Relaxed structures from a DFT study of the reaction GaCH3(g) → GaCH3* (adsorption of a growth species) on clean InP(110)

They can include metastable forms and reference structures, such as a clean host or a free molecule. Learned potentials proposed many of the starting structures, and made any amorphous part.

A slab (H12In30P30), relaxed in r2SCAN+rVV10 with the first 24 atoms held:
72
Lattice="12.4857 0 0 0 11.7716 0 0 0 27.5" pbc="T T F"
H 0 1.01 6
H 4.162 1.01 6
H 8.324 1.01 6
H 0 6.896 6
H 4.162 6.896 6
H 8.324 6.896 6
H 2.081 3.589 6.261
H 6.243 3.589 6.261
H 10.405 3.589 6.261
H 2.081 9.475 6.261
H 6.243 9.475 6.261
H 10.405 9.475 6.261
In 0 0 7.429
In 4.162 0 7.429
In 8.324 0 7.429
P 2.081 4.414 7.429
P 6.243 4.414 7.429
P 10.405 4.414 7.429
In 0 5.886 7.429
In 4.162 5.886 7.429
In 8.324 5.886 7.429
P 2.081 10.3 7.429
P 6.243 10.3 7.429
P 10.405 10.3 7.429
P 0 1.391 9.532
P 4.162 1.391 9.532
P 8.324 1.391 9.532
In 2.081 2.866 9.479
In 6.243 2.866 9.479
In 10.405 2.865 9.479
P 0 7.277 9.532
P 4.162 7.277 9.532
P 8.324 7.277 9.532
In 2.081 8.751 9.479
In 6.243 8.751 9.479
In 10.405 8.751 9.479
P 2.081 4.304 11.594
P 6.243 4.304 11.594
P 10.405 4.303 11.594
In 0 5.788 11.578
In 4.162 5.788 11.579
In 8.324 5.788 11.578
P 2.081 10.189 11.594
P 6.243 10.19 11.594
P 10.405 10.189 11.594
In 0 11.674 11.578
In 4.162 11.674 11.579
In 8.324 11.674 11.578
P 0 1.391 13.662
P 4.162 1.391 13.662
P 8.324 1.391 13.662
In 2.081 2.866 13.745
In 6.243 2.866 13.744
In 10.404 2.866 13.745
P 0 7.277 13.662
P 4.162 7.277 13.662
P 8.324 7.277 13.661
In 2.081 8.752 13.745
In 6.243 8.752 13.744
In 10.404 8.752 13.744
In 0.001 5.386 15.323
In 4.163 5.386 15.323
In 8.325 5.386 15.323
In 0 11.271 15.323
In 4.162 11.271 15.323
In 8.324 11.271 15.323
P 2.081 4.143 15.97
P 6.244 4.142 15.97
P 10.405 4.143 15.97
P 2.081 10.028 15.97
P 6.243 10.028 15.97
P 10.405 10.028 15.97
